Computed values

Rh(501) surface (Fm$\bar{3}$m, no. 225), non-reconstructed, misoriented from the (100) plane by RPBE on rescaled PBEsol geometries (remark: not checked against measurements) → vacuum work function 4.67 eV [expt.: Rh (Fm-3m): work function 4.9 eV (polycrystal, Richardson fit with A = 100, thermionic emission)]
Ru(0001) with a quarter monolayer of O by r2SCAN+rVV10 (remark: the slab's magnetism may be an artefact; the added element's arrangement is assumed) → vacuum work function 5.30 eV
Co-doped Cu(100) with 0.25 ML Co substituted in the surface layer by DFT-PBEsol (remark: the added element's arrangement is assumed) → vacuum work function 4.70 eV
CoSi(201) surface (P2$_{1}$3, no. 198), outer planes as cut: Co/Co/Co/Si at depths of 0.0/0.4/0.6/0.8 Å by RPBE//rev-vdW-DF2 (remark: not checked against measurements) → vacuum work function 4.18 eV [expt.: CoSi (P213): work function 4.87 eV (polycrystal)]
Cu-doped Ta(110) with 0.25 ML Cu substituted in the surface layer by r2SCAN+rVV10 (remark: the added element's arrangement is assumed) → vacuum work function 4.48 eV
Mo(523) surface (Im$\bar{3}$m, no. 229), non-reconstructed, misoriented from the (211) plane by r2SCAN+rVV10 on rescaled PBEsol geometries (remark: not checked against measurements) → vacuum work function 4.24 eV [expt.: Mo (Im-3m): work function 4.36 eV]
ZrAl$_{3}$(101) surface (I4/mmm, no. 139), outer planes as cut: Al/Zr/Al/Al at depths of 0.0/0.5/1.0/1.5 Å, axes: 4.0 × 4.0 × 17.3 Å by rev-vdW-DF2 (remark: not checked against measurements) → vacuum work function 4.42 eV [expt.: ZrAl3 (phase not stated): work function 3.31 eV (1400 K, approximate)]
MoSi2, (2 2 -1) surface, C11b structure, unreconstructed, vicinal to (110), second lowest-energy edge termination in PBEsol at midway chemical potentials, whose least coordinated atom is Si with 5 neighbours, stoichiometric by LDA on rescaled PBEsol geometries (remark: not checked against measurements) → vacuum work function 4.54 eV
TiN(375) surface (Fm$\bar{3}$m, no. 225), unreconstructed, vicinal to N-ended (111), lowest-energy edge termination in PBEsol at midway chemical potentials, whose least coordinated atom is N with 3 neighbours, with 1 fewer N atom per period than the crystal and its terraces would have by LDA on rescaled PBEsol geometries (remark: not checked against measurements) → vacuum work function 5.08 eV [expt.: TiN (Fm-3m): work function 4.7 eV]
NiSi(011) surface (Pnma, no. 62), outer planes as cut: Si2/Si2/Ni2/Ni2 at depths of 0.0/1.0/1.7/2.1 Å, axes: 5.2 × 3.4 × 5.6 Å by r2SCAN+rVV10//rev-vdW-DF2 (remark: not checked against measurements; the surface reconstructs far from this termination) → vacuum work function 4.58 eV [expt.: NiSi (Pnma): work function 4.84 eV]
VSi$_{2}$(20$\bar{2}$1) surface (P6$_{2}$22, no. 180), outer planes as cut: VSi2/VSi2/Si/VSi at depths of 0.0/0.6/1.2/1.3 Å by RPBE//rev-vdW-DF2 (remark: not checked against measurements) → vacuum work function 4.20 eV [expt.: VSi2 (P6222): work function 3.2 eV (298 K)]
RhSi(201) surface (Pnma, no. 62), outer planes as cut: RhSi/RhSi/Rh/Si at depths of 0.0/1.0/1.3/1.6 Å, axes: 5.6 × 3.1 × 6.4 Å by rev-vdW-DF2 (remark: not checked against measurements) → vacuum work function 4.89 eV
Al3Ta (I4/mmm), (211) surface, outer planes as cut: Ta/Al/Al/Al at depths of 0.0/0.4/0.8/1.3 Å, axes: 3.8 × 3.8 × 8.6 Å by rev-vdW-DF2 (remark: not checked against measurements) → vacuum work function 3.98 eV [expt.: Al3Ta (phase not stated): work function 3 eV (1500 K, approximate)]
CuAl(100) surface (C2/m, no. 12), outer planes as cut: Cu/AlCu/Cu/Al at depths of 0.0/1.1/2.2/2.3 Å, axes: 12.1 × 4.1 × 6.9 Å by optB88-vdW//rev-vdW-DF2 (remark: not checked against measurements) → vacuum work function 4.58 eV
CuAl$_{2}$(211) surface (I4/mcm, no. 140), outer planes as cut: Al/Al/Al/Cu at depths of 0.0/0.1/0.4/0.7 Å, axes: 6.0 × 6.0 × 4.9 Å by optB88-vdW//rev-vdW-DF2 (remark: not checked against measurements) → vacuum work function 4.43 eV
Al3Sc (Pm-3m), (211) surface, outer planes as cut: AlSc/Al2/AlSc/Al2 at depths of 0.0/0.8/1.7/2.5 Å by r2SCAN+rVV10//rev-vdW-DF2 (remark: not checked against measurements) → vacuum work function 3.97 eV
TaSi2 (P6422), (10-10) surface, outer planes as cut: Si2/Si/Ta2/Si at depths of 0.0/0.7/1.4/2.2 Å by RPBE//rev-vdW-DF2 (remark: not checked against measurements) → vacuum work function 4.38 eV [expt.: TaSi2 (P6222): work function 4.71 eV (298 K)]
RuAl (Pm-3m), (5 -1 1) surface, unreconstructed, vicinal to Al-ended (100), third lowest-energy edge termination in PBEsol at midway chemical potentials, whose least coordinated atom is Al with 7 neighbours, with 1 fewer Al atom per period than the crystal and its terraces would have by LDA on rescaled PBEsol geometries (remark: not checked against measurements) → vacuum work function 4.11 eV
NbSi$_{2}$(10$\bar{1}$2) surface (P6$_{4}$22, no. 181), outer planes as cut: Si2/Si/NbSi/Nb at depths of 0.0/0.5/0.9/1.3 Å by RPBE//rev-vdW-DF2 (remark: not checked against measurements) → vacuum work function 4.71 eV [expt.: NbSi2 (P6222): work function 4.34 eV]
Mo$_{5}$Si$_{3}$(110) surface (I4/mcm, no. 140), outer planes as cut: Mo2/Si/Mo2/Si2 at depths of 0.0/0.9/1.0/2.1 Å, axes: 9.7 × 9.7 × 4.9 Å by rev-vdW-DF2 (remark: not checked against measurements) → vacuum work function 4.62 eV
Ni$_{2}$Si(100) surface (Pnma, no. 62), outer planes as cut: Si/Si/Ni/Ni at depths of 0.0/0.4/0.6/1.2 Å, axes: 5.0 × 3.7 × 7.0 Å by rev-vdW-DF2 (remark: not checked against measurements) → vacuum work function 4.90 eV [expt.: Ni2Si (Pnma): work function 4.9 eV]
TiSi (Pnma), (110) surface, outer planes as cut: Si/Si/Ti/Ti at depths of 0.0/0.3/0.7/1.2 Å, axes: 6.5 × 3.6 × 5.0 Å by optB88-vdW//rev-vdW-DF2 (remark: not checked against measurements) → vacuum work function 5.14 eV
Pt$_{2}$Si(213) surface (I4/mmm, no. 139), outer planes as cut: Si/Pt/Pt/Si at depths of 0.0/0.3/1.0/1.3 Å, axes: 4.0 × 4.0 × 6.0 Å by optB88-vdW//rev-vdW-DF2 (remark: not checked against measurements) → vacuum work function 5.24 eV [expt.: Pt2Si (I4/mmm): work function 5.6 eV]
CoSi$_{2}$(111) surface (Fm$\bar{3}$m, no. 225), outer planes as cut: Si/Co/Si/Si at depths of 0.0/0.8/1.5/3.1 Å by rev-vdW-DF2 (remark: not checked against measurements) → vacuum work function 5.22 eV [expt.: CoSi2 (Fm-3m): work function 4.55 eV (polycrystal)]